r2SCAN run on Mn2FeGe3 [Cmmm], (001) surface finished: NH₃ adsorption energy (r2SCAN) = -0.16 eV